Simulation summary

ilmenite-type ZnSnO$_{3}$, temperature: 300, mass of: Zn, mass: 24.3 by Boltzmann equation in the hybrid HSE06, with Zn's mass set to 24.3 → κ$_{C}$/(κ$_{P}$ + κ$_{C}$) at T = 300 K (phonon BTE, HSE06, mass substitution on one element) 4.78 %, 4ph share of the total scattering rate of heat-carrying phonons at 300 K (HSE06 phonon BTE, mass substitution on one element) 15.1 %, Λ$_{50}$% of κ$_{L}$ accumulation (300 K, BTE, HSE06, one element's mass changed) 52.0 nm, a-axis lattice thermal conductivity at 300 K (BTE, HSE06, atomic mass of one element modified) 9.29 W/mK, lattice thermal conductivity along the b axis at 300 K from the Boltzmann transport equation in HSE06 with the atomic mass of one element changed 9.29 W/mK, c-axis lattice thermal conductivity κ$_{l}$ at T = 300 K from Boltzmann transport with the HSE06 hybrid functional and a modified mass for one element 6.37 W/mK